First-principles data

Q: What does PBEsol give for MnFe2 (space group Fmmm) ((001) in-plane biaxial strain of -3%)?
A: The longest distance from Mn to its first shell of neighbours is 2.422 Å and the strain normal to the (001) plane is 2.065 %.

Q: What does PBE give for V3Mn (space group Cmmm) (+2.4% uniaxial strain along [001])?
A: The longest distance from Mn to its first shell of neighbours is 2.909 Å and the mean transverse strain is -0.824 %.

Task: estimate the PBE result for MnFe2Co (space group Pmmm) (-0.75% uniaxial deformation along [100]).
Answer: longest distance from Mn to its first shell of neighbours 2.455 Å and mean transverse strain 0.277 %

Q: What does rev-vdW-DF2 give for MnI2 (space group C2/m) (-1.6% uniaxial deformation along [010])?
A: The longest distance from Mn to its first shell of neighbours is 2.905 Å and the mean transverse strain is 0.392 %.

Q: What does PBEsol give for NbMnB4 (space group Pmmm)?
A: The longest distance from Mn to its first shell of neighbours is 2.350 Å.

Task: estimate the PBE result for MnCo7 (space group Cmm2) (+1% uniaxial deformation along [100]).
Answer: longest distance from Mn to its first shell of neighbours 2.544 Å and mean transverse strain -0.341 %

Task: estimate the PBE result for ordered MnSe0.75Te0.25 (space group Pmm2) (-2.4% uniaxial deformation along [100]).
Answer: longest distance from Mn to its first shell of neighbours 3.257 Å and mean transverse strain 0.713 %

Q: What does PBE give for Mn3Fe2RuAs3 (space group Amm2) (+1.6% uniaxial deformation along [100]) (remark: doubtful)?
A: The longest distance from Mn to its first shell of neighbours is 2.888 Å.

Q: What does PBEsol give for MnCoB4 (space group Pmm2) ((001) in-plane biaxial strain of -1.2%)?
A: The longest distance from Mn to its first shell of neighbours is 2.108 Å and the strain normal to the (001) plane is 0.374 %.

Task: estimate the PBEsol result for MnSiN2 (space group Pna21).
Answer: longest distance from Mn to its first shell of neighbours 2.075 Å

Task: estimate the PBE result for FeB-type MnB (space group Pnma).
Answer: longest distance from Mn to its first shell of neighbours 2.227 Å

Q: What does PBEsol give for MnPtNi2 (space group Pmm2) ((001) in-plane biaxial strain of -1%)?
A: The longest distance from Mn to its first shell of neighbours is 2.673 Å and the strain normal to the (001) plane is 0.849 %.

Q: What does PBEsol give for MnFe3Pt2Pd2 (space group Pmmm) (-2.4% uniaxial deformation along [100])?
A: The longest distance from Mn to its first shell of neighbours is 2.722 Å.

Q: What does PBEsol give for MnFeNi2 (space group Imm2) ((100) in-plane biaxial strain of -1%)?
A: The longest distance from Mn to its first shell of neighbours is 2.479 Å and the strain normal to the (100) plane is 0.944 %.

Q: What does PBEsol give for MnFe7 (space group Cmmm) ((010) in-plane biaxial strain of +1%)?
A: The longest distance from Mn to its first shell of neighbours is 2.428 Å and the strain normal to the (010) plane is -0.820 %.

Q: What does PBE give for ζ-Mn2N?
A: The longest distance from Mn to its first shell of neighbours is 1.961 Å.

Q: What does PBE give for Mn2AlSb (space group P2_1) ((100) in-plane biaxial strain of -1.6%)?
A: The longest distance from Mn to its first shell of neighbours is 3.083 Å and the strain normal to the (100) plane is 1.339 %.

Q: What does PBE give for MnFe6Pt (space group Cmmm) (at 3 GPa)?
A: The longest distance from Mn to its first shell of neighbours is 2.486 Å and the change in volume is -1.794 %.

Task: estimate the PBE result for Mn (space group Fmmm) (under 15 GPa).
Answer: longest distance from Mn to its first shell of neighbours 2.777 Å and change in volume -6.680 %

Task: estimate the PBEsol result for Mn4NiZn5 (space group Cmmm) ((001) in-plane biaxial strain of +2%).
Answer: longest distance from Mn to its first shell of neighbours 3.103 Å and strain normal to the (001) plane -3.118 %

Q: What does PBE give for MnFeNi2P2 (space group Pmn2_1)?
A: The longest distance from Mn to its first shell of neighbours is 2.383 Å.

Task: estimate the LDA result for MnVO4 (space group Cmcm) (-1.5% uniaxial deformation along [100]).
Answer: longest distance from Mn to its first shell of neighbours 1.903 Å and mean transverse strain 0.664 %

Task: estimate the PBE result for MnZnS2 (space group Cm) ((001) in-plane biaxial strain of +1%).
Answer: longest distance from Mn to its first shell of neighbours 2.415 Å and strain normal to the (001) plane -0.744 %

Task: estimate the PBE result for VMnB4 (space group Pmmm).
Answer: longest distance from Mn to its first shell of neighbours 2.287 Å